First-principles data

- the first transition state in the aqueous cleavage of the Si-Sb bond of SiH2(OH)-SbH2 (a cluster model of antimony-doped silicon) by acid hydrolysis with H3O⁺, 3 further explicit waters, etchant at 1 mol/L, associative path; at this point: 2 H transfers: B3LYP-D4/C-PCM Si–Sb distance to the leaving group 2.597 Å, magnitude of the imaginary frequency ν‡ 504 cm^-1
- the first intermediate in the aqueous cleavage of the Si-Sb bond of Si(OH)3-SbH2 (a cluster model of antimony-doped silicon) by HF, 3 further explicit waters, etchant at 1 mol/L, associative path; at this point: adduct: B3LYP-D4/C-PCM Si–Sb distance to the leaving group 2.617 Å, Si–F distance to the incoming group 1.753 Å, angle subtended at the central atom by the added group and the leaving group 87 deg